wurtzite CdS (+2% uniaxial strain along [0001]) was studied in GGA-PBEsol, where its elastic strain energy equals 1.966 meV atom⁻¹ and its uniaxial tensile stress (negative in compression) equals 1.371 GPa.
Within GGA-PBEsol, ZrTi2Pt3Si3 (P3m1) (+1% biaxial strain in the (0001) plane) is found to have an elastic strain energy of 3.327 meV atom⁻¹ and a mean biaxial stress (tension positive) of 3.051 GPa.
Within GGA-PBEsol, ordered Sn$_{0.5}$Ge$_{0.5}$Se$_{0.5}$Te$_{0.5}$ (R3m, no. 160) (+1.5% biaxial strain in the (0001) plane) is found to have an elastic strain energy of 3.153 meV atom⁻¹ and a mean biaxial stress (tension positive) of 1.258 GPa.
half-Heusler IrSbTi (+2.4% uniaxial strain along [110]) was studied in r²SCAN, where its elastic strain energy equals 6.476 meV atom⁻¹ and its uniaxial tensile stress (negative in compression) equals 4.626 GPa.
Sc$_{2}$RuPt intermetallic (P4/mmm, no. 123) (+1% biaxial strain in the (100) plane) was studied in r²SCAN, where its elastic strain energy equals 3.039 meV atom⁻¹ and its mean biaxial stress (tension positive) equals 3.024 GPa.
CdHfN$_{2}$ (cadmium hafnium nitride) (R$\bar{3}$m, no. 166) (-1.6% biaxial strain in the (0001) plane) was studied in SCAN+rVV10, where its elastic strain energy equals 9.826 meV atom⁻¹ and its mean biaxial stress (tension positive) equals -7.756 GPa.
Within PET-OMat-S (machine-learned potential), ScGaAl2N4 (P3m1) (+1% uniaxial strain along [0001]) is found to have an elastic strain energy of 0.866 meV atom⁻¹ and a uniaxial tensile stress (negative in compression) of 2.427 GPa.
chalcopyrite BeN$_{2}$Si (+2% biaxial strain in the (110) plane, other dimensions held) was studied in GGA-PBEsol, where its elastic strain energy equals 11.83 meV atom⁻¹ and its mean biaxial stress (tension positive) equals 11.12 GPa.